Task: estimate the transition-state theory on optB88-vdW//r²SCAN+rVV10 result for bis(tert-butylimido)bis(dimethylamido)molybdenum adsorbed on clean (100)-oriented TiN surface (lateral cell area: 1.78 nm²) (remark: not checked against measurements).
Answer: Arrhenius desorption activation energy of the intact molecule at 250 °C 3.86 eV, lg(k_des/s⁻¹), molecular desorption, T = 150 °C -21.3, lg(k_des/s⁻¹), molecular desorption, T = 250 °C -12.5, lg(k_des/s⁻¹), molecular desorption, T = 350 °C -6.5 and lg(k_des/s⁻¹), molecular desorption, T = 450 °C -2.2

Task: estimate the scalar-relativistic PBE0 result for an isolated pair of neutral B and Zr atoms (lowest electronic state found, relative to the separate atoms) (remark: not checked against measurements).
Answer: interatomic potential at 0.9 Å 58.81 eV, interatomic potential at 1 Å 34.99 eV, interatomic potential at 1.1 Å 20.66 eV, interatomic potential at 1.2 Å 11.58 eV, interatomic potential at 1.3 Å 5.983 eV and interatomic potential at 1.4 Å 2.452 eV

Q: What does rev-vdW-DF2 give for iridium adatoms on the (111) face of iridium (simulation cell of 1.03 nm² in the surface plane) (remark: lies above a mixture of thinner and denser layers in rev-vdW-DF2)?
A: The work function Φ at 9.7 nm⁻² is 5.45 eV, the mean Bader charge per adsorbate at 9.7 per nm² is -0.06 e, the work function Φ at 11.6 nm⁻² is 5.54 eV, the mean Bader charge per adsorbate at 11.6 per nm² is -0.06 e, the work function Φ at 13.6 nm⁻² is 5.61 eV and the mean Bader charge per adsorbate at 13.6 per nm² is -0.06 e.

Q: What does ωB97M-V/C-PCM//B3LYP-D4 give for the aqueous cleavage of the Ge-O bond of Ge(OH)3-OH by H3PO4 (3 further explicit waters, etchant at 1 mol/L, associative path) (remark: this method missed its lab check; the change with temperature is unreliable)?
A: The log₁₀(k_TST/s⁻¹) per bond (80 °C, [etchant] = 1 M) is 7.4 and the log₁₀(k_TST/s⁻¹) per bond (160 °C, [etchant] = 1 M) is 6.4.

Task: estimate the RPBE//rev-vdW-DF2 result for the reaction Al(C2H5)3F* + TiF3* → Al(C2H5)2F* + Ti(C2H5)F3* on Al-terminated Al3Ti(110) (remark: this method puts whole depositions too far uphill).
Answer: reaction energy for separately adsorbed reactants and products -0.48 eV

Q: What does r²SCAN+rVV10//rev-vdW-DF2 give for MoI3* → MoI2* + I* on Mo(111) (remark: the same calculation in rev-vdW-DF2 missed its lab check)?
A: The E_TS − E_IS, with the adsorbed reactant as initial state is 0.43 eV.

Task: estimate the PBE0-D3(BJ)//ωB97X-D3(BJ) result for gaseous Mn(OAc)2⁻ (septet, anion of: bis(acetato)manganese) (remark: a ground state's spin is unsure).
Answer: electronic energy of the quintet state with respect to the septet state 0.20 eV

Task: estimate the BEEF-vdW on rescaled rev-vdW-DF2 geometries result for substitutional As at the Ti site 4.2 Å below the Al-terminated γ-TiAl(110) surface (Miller indices in the 4-atom cell setting) (remark: the same calculation in rev-vdW-DF2 missed its lab check on pure metals).
Answer: substitutional impurity formation energy (μ_As set by gaseous AsH3 minus 3/2 H2, μ_Ti by bulk solid Ti) -0.48 eV